Computed values

Ga2AlP3 (C222), -1.5% biaxial strain in the (010) plane / DFT-PBE / calculated band gap: 1.52 eV